| formula | symmetry | system | functional | strain energy Es [meV per atom] | average of the two in-plane principal stresses (tension taken as positive) [GPa] |
|---|---|---|---|---|---|
| tetragonal MgZn₂O₃ (magnesium zinc oxide) | I4̄m2 | +1% (100) biaxial strain | PBEsol | 1.481 | 2.175 |
| rhombohedral Ga₃Al₂N₅ (gallium aluminum nitride) | R3m | +1.5% biaxial (0001) strain at constant perpendicular cell length | PET-OMat-S (machine-learned potential) | 7.049 | 6.425 |